* B6N3P2As (P3m1, trigonal), neutral arsenic-site vacancy, 48 atoms per supercell, pure elements as reference: HSE06 (remark: doubtful: it includes the strain energy of another functional's geometry) formation energy 2.65 eV